Nb2C (niobium subcarbide) (space group Pnma, No. 62); r²SCAN; average volume per atom 14 A^3/atom